Computed values

* Ti$_2$NiPt in Pmm2, #25, external pressure of 2 GPa: r²SCAN+SOC electronic DOS in a window of about ±0.2 eV centered on the Fermi energy 0.957 states/eV per atom, average electron speed at the Fermi level 2.864 10⁵ m/s
* Mg$_2$Be$_2$S$_3$Te in Pmmm, #47: TM electronic DOS in a window of about ±0.2 eV centered on the Fermi energy 0.092 states/eV per atom
* SnGe2STe2 in P-3m1, at 2 GPa: HSE06 (remark: doubtful) electronic DOS in a window of about ±0.2 eV centered on the Fermi energy 0.019 states/eV per atom
* Fe$_3$Co$_4$Pt$_3$ in P3m1, #156: HSEsol electronic DOS in a window of about ±0.2 eV centered on the Fermi energy 0.357 states/eV per atom, spin polarization near the Fermi level -26.99 %, largest single-site spin moment (m$_{max}$) 3.212 μB
* Fe$_4$CoSn$_2$ in R$\bar{3}$m, #166, external pressure of 3 GPa: PBEsol electronic DOS in a window of about ±0.2 eV centered on the Fermi energy 0.653 states/eV per atom, spin polarization near the Fermi level -9.29 %, largest single-site spin moment (m$_{max}$) 2.402 μB
* BaNiPb3 in I4mm: r2SCAN electronic DOS in a window of about ±0.2 eV centered on the Fermi energy 0.387 states/eV per atom, shear modulus (VRH average) 23.88 GPa, Hill Young's modulus E$_H$ 62.07 GPa, c$_{11}$ 83.28 GPa, c$_{12}$ 37.72 GPa, c$_{13}$ 35.08 GPa
* Ge$_4$SiC$_5$ in R3m, #160, external pressure of 2 GPa: GFN1-xTB (tight binding) electronic DOS in a window of about ±0.2 eV centered on the Fermi energy 0.169 states/eV per atom
* cubic Laves phase ScNi$_2$, external pressure of 2.5 GPa: r²SCAN+rVV10 electronic DOS in a window of about ±0.2 eV centered on the Fermi energy 0.655 states/eV per atom
* CoPtSi$_4$ in P4/mmm, #123: r2SCAN electronic DOS in a window of about ±0.2 eV centered on the Fermi energy 0.194 states/eV per atom
* WHfS$_4$ in P$\bar{6}$m2, #187: HSE06+D3(BJ) electronic DOS in a window of about ±0.2 eV centered on the Fermi energy 0.133 states/eV per atom
* Ca$_2$Ir$_4$ZnSi$_3$ in P$\bar{4}$m2, #115, with the lattice vectors of Ca$_2$Ir$_4$ZnGe$_3$: r2SCAN electronic DOS in a window of about ±0.2 eV centered on the Fermi energy 0.320 states/eV per atom, shear modulus (VRH average) 52.88 GPa, Hill Young's modulus E$_H$ 138.9 GPa, c$_{11}$ 198.8 GPa, c$_{12}$ 83.36 GPa, c$_{13}$ 92.73 GPa
* Rh$_3$Pt in I4/mmm, #139: PBEsol electronic DOS in a window of about ±0.2 eV centered on the Fermi energy 1.470 states/eV per atom
* GdGa$_2$ in P6/mmm, #191, +3% strain along the [1$\bar{1}$00] axis, no transverse cell relaxation: r2SCAN electronic DOS in a window of about ±0.2 eV centered on the Fermi energy 0.370 states/eV per atom, average electron speed at the Fermi level 6.324 10⁵ m/s, spin polarization near the Fermi level -7.46 %, largest single-site spin moment (m$_{max}$) 6.875 μB, E$_{strain}$ 10.57 meV per atom, uniaxial stress (tension positive) 5.259 GPa
* Mn3AlB4 in Pmmm: LDA electronic DOS in a window of about ±0.2 eV centered on the Fermi energy 0.480 states/eV per atom, spin polarization near the Fermi level 14.73 %, largest single-site spin moment (m$_{max}$) 1.353 μB, MAE (positive for easy axis) 0.016 meV per atom, MAE per unit volume (positive for easy-axis anisotropy) 0.309 MJ/m³, orbital moment of the most magnetic element -0.002 μB
* Y$_2$RePt$_3$Si$_4$ in P$\bar{4}$m2, #115, +4.5% (001) biaxial strain: PBEsol electronic DOS in a window of about ±0.2 eV centered on the Fermi energy 0.405 states/eV per atom, E$_{strain}$ 51.41 meV per atom, mean in-plane stress σ$_∥$ (positive = tensile) 10.48 GPa
* Ce$_2$Rh$_3$Al in R$\bar{3}$m, #166, with the lattice vectors of La$_2$Rh$_3$Al: r2SCAN electronic DOS in a window of about ±0.2 eV centered on the Fermi energy 1.212 states/eV per atom, spin polarization near the Fermi level 60.54 %, largest single-site spin moment (m$_{max}$) 0.749 μB